Simulation summary

| crystal | space group | experimental value | functional | remark | result |
|---|---|---|---|---|---|
| Ba2TiSnO6 | #225 | - | DFT-PBEsol | - | mean electronic relative permittivity 5.332; long-wavelength refractive index (mean over directions) 2.309; birefringence (extraordinary less ordinary index) 0.000 |
| AlSiGeTaO8 | #119 | - | DFT (LDA) | - | mean electronic relative permittivity 4.302; long-wavelength refractive index (mean over directions) 2.074; birefringence (extraordinary less ordinary index) 0.136 |
| cubic perovskite CsCaBr3 | Pm-3m | - | DFT-PBEsol | - | mean electronic relative permittivity 3.021; long-wavelength refractive index (mean over directions) 1.738; birefringence (extraordinary less ordinary index) 0.000 |
| ordered Mg0.4Zn0.6O | #160 | - | DFT-PBEsol | doubtful | mean electronic relative permittivity 4.136; long-wavelength refractive index (mean over directions) 2.034 |
| LuAlO3 | R-3c | LuAlO3 (Pnma): refractive index 1.94 (298 K, Ce-activated) | DFT-PBEsol | - | mean electronic relative permittivity 4.111; long-wavelength refractive index (mean over directions) 2.027; birefringence (extraordinary less ordinary index) -0.045 |
| ordered Hf0.5Zr0.5O2 | #50 | - | DFT-PBE | - | mean electronic relative permittivity 5.257; long-wavelength refractive index (mean over directions) 2.293 |
| NbCoPb | #216 | - | DFT (LDA) | doubtful | mean electronic relative permittivity 25.70 |
| tetragonal barium titanate | - | electronic permittivity 5.76 (approximate, square of visible refractive index 2.4), refractive index 2.4 (perovskite) | DFT-PBEsol | - | mean electronic relative permittivity 5.877; long-wavelength refractive index (mean over directions) 2.424 |